Simulation summary

Q: What does MS-PBEl give for ZnTiO3 (zinc metatitanate) in R-3 (R-3 order with 38% unlike pairs) (remark: doubtful: it includes the strain energy of another functional's geometry)?
A: The energy relative to the R-3 order with 25% unlike pairs is 32.83 meV/atom.

Task: estimate the Hartree-Fock result for NiGeO3 in R32 (R32 order with 75% unlike pairs) (remark: doubtful: it includes the strain energy of another functional's geometry).
Answer: energy relative to the R-3 order with 25% unlike pairs 71.33 meV/atom

Q: What does HSE06 give for CdSnO3 (cadmium metastannate) in R3c (R3 order with 100% unlike pairs) (remark: doubtful: it includes the strain energy of another functional's geometry)?
A: The energy relative to the R-3 order with 25% unlike pairs is 25.36 meV/atom.

Task: estimate the PBEsol+U result for NiTiO3 (nickel titanate) in R32 (R32 order with 88% unlike pairs) (remark: not the ground state; doubtful: it includes the strain energy of another functional's geometry).
Answer: energy relative to the R-3 order with 25% unlike pairs 31.56 meV/atom